At the HISS level, HfMnAu6 (space group C2/m) (+2.4% uniaxial strain along [010]) shows a computed electronic band gap of 0.00 eV.
At the PET-OMat-S+D3(BJ) (machine-learned potential) level, AsSbSeTe2 (space group R3m) (remark: without LO-TO splitting) shows a highest-frequency Γ mode without LO–TO splitting of 205 cm^-1.
According to DFT-r2SCAN, Sn3Si4C5 (space group P3m1) has a D_calc of 4.688 g/cm³, an average nearest-neighbour interatomic distance of 1.961 angstrom, a unit-cell edge length a of 3.285 angstrom, a length of lattice vector c of 20.03 angstrom and a mean first-shell distance at the Sn site of 2.872 angstrom.
According to DFT-r2SCAN, CaCd (space group Pnma) has a bulk modulus of 32 GPa.